First-principles data

Q: What does rev-vdW-DF2 give for Cd3Hg5O8 (P1)?
A: The mean electron mass is 1.37 m_e.

Q: What does DFT-r2SCAN give for trigonal NiSrBaF6 (P3m1) (remark: doubtful)?
A: The mean electron mass is 5.12 m_e.

Task: estimate the WC result for monoclinic WSTe (Pm).
Answer: mean electron mass 0.54 m_e

Task: estimate the rSCAN result for a sheet of Ge2STe (Pmc21) (1 layer) (remark: doubtful).
Answer: mean electron mass 0.60 m_e

Task: estimate the rVV10 result for monoclinic tin sesquioxide (C2/m).
Answer: mean electron mass 0.34 m_e

Task: estimate the DFT-PBEsol result for tetragonal SnMg2SiAs4 (I-4).
Answer: mean electron mass 0.09 m_e

Q: What does DFT-r2SCAN give for MgHgZn2Te3Se (P1)?
A: The mean electron mass is 0.11 m_e.

Q: What does DFT-r2SCAN give for monoclinic AsSeCl (C2/m)?
A: The mean electron mass is 0.61 m_e.